First-principles data

| crystal | case | theory | remark | ¹¹⁵In NQCC (C_Q) [MHz] | electric field gradient asymmetry parameter |
|---|---|---|---|---|---|
| amorphous InGaZnO$_4$ (a-InGaZnO$_4$) | In atom (bonded to 6 O; 3.59 Å from the defect) at an O vacancy (charge 0; the missing O was bonded to 2 Ga and 1 Zn; nearest metals Ga at 1.4 Å, Ga at 1.5 Å, Zn at 2.8 Å, In at 2.9 Å and In at 3.4 Å) | DFT-r2SCAN | such values missed their lab check, which had only other elements; a learned potential made the glass; includes a lasting rearrangement of the glass; the sign means little, as η is near 1 | 174 | 0.93 |